We ran r2SCAN on NaLiSc2S4 [P3m1] (superlattice with 3/3 periodicity) and found that its strong-absorption edge at α = 10 × 10⁴ cm⁻¹ is 2.866 eV, its reflectance (589 nm) is 22.41 %, its refractive index n (λ = 589 nm) is 2.798, its 589 nm extinction coefficient is 0.000, its refractive index n (λ = 193 nm) is 1.812 and its 193 nm extinction coefficient is 1.685.